Bi3Mg4Cs (P4/mmm) by DFT (PBEsol) → calculated maximum gap around the Fermi energy 0.514 eV, calculated highest occupied to lowest unoccupied eigenvalue gap 0.514 eV
Ti2Ge(10-10) surface (P-62m), thickness t = 6.0 Å by r2SCAN+SOC → work function φ 4.1 eV
Al2CoRu2(001) surface (I4/mmm), thickness t = 14.0 Å by HISS → net magnetic moment μ 0.5 μB/atom
Bi6LaCa (P4/mmm), V_Bi^× center (next to 8 Bi, 2 Ca and 2 La), supercell of 32 atoms by r2SCAN+D3(BJ) (remark: doubtful) → density of states N(E) averaged over approximately EF ± 0.4 eV 0.552 states/eV per atom
AuKBr6 (P-1), Cs_K center, sublattice concentration 1/4 by r2SCAN+SOC (remark: doubtful: it includes the strain energy of another functional's geometry) → substitutional energy -0.3 eV
GaY2Te(001) surface (Cmcm), thickness t = 8.2 Å by hybrid DFT (HSE06) → work function φ 3.2 eV
PtLa4SeS2 (P2/m), Te_Se center, sublattice concentration 1/4 by hybrid DFT (HSE06) → substitutional energy 1.1 eV
Al3CuInMg2Ge2 (Amm2) by PET-OMat-S (machine-learned potential) → GH 24.40 GPa, VRH-averaged elastic modulus E 64.68 GPa, Γ-point frequency of the computational cell's topmost phonon branch 289.5 1/cm, excess enthalpy over a mechanical mixture of P-62m Mg3CuAl3Ge2 and P-62m In3CuAl3Ge2 21.30 meV/atom, Poisson's ratio (Voigt–Reuss–Hill average) 0.326, polycrystalline longitudinal elastic wave velocity vl 4.563 km/s
Al8Cu2MoW (P312) by TM → density of states N(E) averaged over approximately EF ± 0.4 eV 0.577 states/eV per atom
Zn3Ni2Ca (P6/mmm), Sn_Zn center (site 1 of 2), doped with 11.1% tin by DFT (r2SCAN) → density of states N(E) averaged over approximately EF ± 0.4 eV 0.488 states/eV per atom
ScAgZn2 (Fm-3m), (110) surface, 13.5 Å film by hybrid DFT (HSE06) → calculated E_gap 0.0 eV
Ga4NP2As(11-20) surface (P3m1), thickness t = 9.3 Å by hybrid DFT (HSE06) (remark: doubtful: it includes the strain energy of another functional's geometry) → surface energy per unit area 0.2 J/m^2